DFT results

the gas-phase reaction CrO2Br2 → CrO2Br + Br by a collision-limit estimate on PBE0-D3(BJ) (remark: not checked against measurements) -> maximum possible log10 k∞ at 200 °C, k∞ in s⁻¹ -7.7, maximum possible log10 k∞ at 300 °C, k∞ in s⁻¹ -3.4, maximum possible log10 k∞ at 400 °C, k∞ in s⁻¹ -0.4
gas-phase reaction WH6 → WH5 + H by a collision-limit estimate on ωB97M(2)//PBE0-D3(BJ) (remark: not checked against measurements) -> maximum possible log10 k∞ at 200 °C, k∞ in s⁻¹ -13.0, maximum possible log10 k∞ at 300 °C, k∞ in s⁻¹ -7.7, maximum possible log10 k∞ at 400 °C, k∞ in s⁻¹ -3.9
gas-phase reaction GaMe2Et → GaMe2 + Et by a collision-limit estimate on CCSD(T)//PBE0-D3(BJ) (remark: not checked against measurements) -> maximum possible log10 k∞ at 200 °C, k∞ in s⁻¹ -14.0, maximum possible log10 k∞ at 300 °C, k∞ in s⁻¹ -8.2, maximum possible log10 k∞ at 400 °C, k∞ in s⁻¹ -4.1
gas-phase reaction SiF4(NMe3) → SiF4 + NMe3 by a collision-limit estimate on ωB97M(2)//PBE0-D3(BJ) (remark: not checked against measurements; at the collision or kT/h limit) -> maximum possible log10 k∞ at 200 °C, k∞ in s⁻¹ 13.0
gas-phase reaction SnMe3F → SnMe3 + F by a collision-limit estimate on ωB97M-V//PBE0-D3(BJ) (remark: not checked against measurements) -> maximum possible log10 k∞ at 200 °C, k∞ in s⁻¹ -40.2, maximum possible log10 k∞ at 300 °C, k∞ in s⁻¹ -30.2, maximum possible log10 k∞ at 400 °C, k∞ in s⁻¹ -23.1
gas-phase reaction W(PF3)6 → W(PF3)5 + PF3 by a collision-limit estimate on ωB97M(2)//PBE0-D3(BJ) (remark: not checked against measurements) -> maximum possible log10 k∞ at 200 °C, k∞ in s⁻¹ -3.2, maximum possible log10 k∞ at 300 °C, k∞ in s⁻¹ 1.0, maximum possible log10 k∞ at 400 °C, k∞ in s⁻¹ 4.0
the gas-phase reaction HfCl3(NSi2H6) → HfCl3 + NSi2H6, NSi2H6: disilylamido by a collision-limit estimate on ωB97M-V//PBE0-D3(BJ) (remark: not checked against measurements) -> maximum possible log10 k∞ at 200 °C, k∞ in s⁻¹ -33.1, maximum possible log10 k∞ at 300 °C, k∞ in s⁻¹ -24.0, maximum possible log10 k∞ at 400 °C, k∞ in s⁻¹ -17.5
the gas-phase reaction GaCl2(OPh) → GaCl2 + OPh by a collision-limit estimate on ωB97M-V//PBE0-D3(BJ) (remark: not checked against measurements) -> maximum possible log10 k∞ at 200 °C, k∞ in s⁻¹ -12.1, maximum possible log10 k∞ at 300 °C, k∞ in s⁻¹ -6.6, maximum possible log10 k∞ at 400 °C, k∞ in s⁻¹ -2.7